Calculated properties

| Compound | Symmetry | Method | Remark | Enthalpy of formation [eV atom⁻¹] | lab value |
|---|---|---|---|---|---|
| Sc₄Co₅RhSn₄ | Pm | PBEsol | - | -0.56 | - |
| Sc₂Fe₂CSn₂ | C2/m | r²SCAN | - | -0.38 | - |
| beta-magnesium molybdate | - | LDA | doubtful: it includes the strain energy of another functional's geometry | -2.59 | formation enthalpy = -329.9 kcal/mol (298 K) |
| CuRe2Co3Si3 | Amm2 | PBEsol | - | -0.29 | - |